Simulation summary

According to DFT (PBEsol), RuTiSr2O6 (space group P4/mmm, No. 123) (under biaxial strain of +2.4% in the (001) plane) has an atomic volume of 12.2 Å³/atom.